Calculated properties

rutile SnO2 (P42/mnm), Zn on Sn's site, charge -2 by DFT (r2SCAN) -> q_Bader(O) averaged over 6 atoms 2.1 Å from the defect center -1.28 e, q_Bader(Sn) averaged over 2 atoms 3.1 Å from the defect center 2.57 e, q_Bader(O) averaged over 4 atoms 3.6 Å from the defect center -1.30 e, q_Bader(Sn) averaged over 3 atoms 3.7 Å from the defect center 2.57 e
(101)-oriented α-cristobalite SiO2 with a single-silanol surface concentration of 4.9 × 10¹⁴ cm⁻², surface O atom (bonded to H and Si, and to Hf of the adsorbate; level with the adsorbate-free surface's top heavy atom) beside the adsorbed product of the step Hf-O-H* + ZrCl4 → Hf-O-ZrCl3* + HCl (earlier: HfCl4 binds at O-H and loses Cl as HCl, then H2O replaces the grafted group's Cl with OH, releasing HCl (three times)), coverage 0.61 × 10¹⁴ cm⁻² by r2SCAN on r2SCAN+rVV10 geometries (remark: the product may have lower forms) -> ground-state Bader charge of O -1.47 e, q_Bader(O) with the core hole (hole charge included) -0.90 e
hydroxylated monoclinic HfO2(-111) surface (2.3 terminal OH/nm², 2.3 bridging OH/nm²), O atom (in C4H10O3P; bonded to P, and to Hf of the surface; one of 2 alike) of reacted BuPO3H2 (split into C4H10O3P (on Hf) and H (on O)), coverage 0.76 × 10¹⁴ cm⁻² by r2SCAN on r2SCAN+rVV10 geometries (remark: other products may be lower) -> ground-state Bader charge of O -1.49 e, q_Bader(O) with the core hole (hole charge included) -0.85 e, adsorbate Bader electron gain in the core-hole state (overstates charge transfer) 0.19, initial-state O 1s CLS range over like atoms (max − min) 0.23 eV
hydroxylated α-Al2O3(0001) surface with 15.3 bridging OH groups per nm², surface O atom (bonded to 2 Al, and to Al of the adsorbate; level with the adsorbate-free surface's top heavy atom; one of 2 alike) beside the adsorbed product of the step O-H* + O-AlMeCl* → (O)2AlCl* + CH4 (earlier: AlMe2Cl monomer binds at O-H and loses Me as CH4), coverage 0.73 × 10¹⁴ cm⁻² by r2SCAN on r2SCAN+rVV10 geometries (remark: the product may have lower forms) -> ground-state Bader charge of O -1.65 e, q_Bader(O) with the core hole (hole charge included) -0.92 e, initial-state O 1s CLS range over like atoms (max − min) 0.10 eV